[ωB97X-D3(BJ)] the reactant complex of the gas-phase reaction Mo(cyclo[CH2CHCHCHCHCHCH])(CO)2 + Si(OH)(OSiH3)3 → MoH(OSi(OSiH3)3)(cyclo[CH2CHCHCHCHCHCH])(CO)2, singlet; second reactant: a molecular model of a lone silanol; surface modeled: silica: Mayer bond order of the extra carbon–silicon bond connecting the two reactant fragments = 0.14, net charge of the first reactant fragment from Hirshfeld population analysis = 0.28 e
[ωB97X-D3(BJ)] transition state of the gas-phase reaction Hf(N(CH3)2)3Cp + cyclo[CH2SiH2CH2SiH2] → Hf(CH2SiH2CH2SiH2(cyclo[CHCHCHCHCH]))(N(CH3)2)3, singlet path; second reactant: a molecular model of a carbosilane ring of two Si; surface modeled: a low-k organosilicate (remark: another of the model's groups binds in the highest saddle, which may lie too low): Mayer bond order of the extra carbon–silicon bond connecting the two reactant fragments = 0.21, net charge of the first reactant fragment from Hirshfeld population analysis = -0.05 e